compound  symmetry  case  functional  electron affinity [eV]
strontium disulfide (SrS$_2$)  C2/c  (010) slab, d$_{slab}$ = 11.2 Å  r²SCAN  2.85
Pb2SnS3  -  (100) film, about 8 Å thick ({110} on the underlying cubic axes), with Zn for the outermost Pb  LDA+U  4.55
CdSiN$_2$ (010) surface  Pna2$_1$  d$_{slab}$ = 13.3 Å  PBEsol  4.21
InAl4P5  I-4  (100) surface, 17.5 Å film  HSE06  4.09
MgBe$_2$P$_2$ (11-20) surface  P-3m1  d$_{slab}$ = 12.7 Å  r²SCAN  3.71
HfTiTe4  Imma  (110) surface, 5.5 Å film  HSE06  4.52
Ba$_2$CaUO$_6$ (010) surface  P2$_1$/c  d$_{slab}$ = 9.1 Å  LDA  3.59
TiGeO$_4$ (100) surface  I-4m2  d$_{slab}$ = 9.3 Å  HSE06  3.84